Simulation summary

When the (001) surface of Na3Au2Sn (space group Fmm2) is calculated with r2SCAN, the surface energy per unit area is 0.44 J/m².

We ran HSE06, with r²SCAN's spin-orbit correction on ZnBaOSe (space group #186) and found that its computed absorber band gap in the cell is 3.04 eV.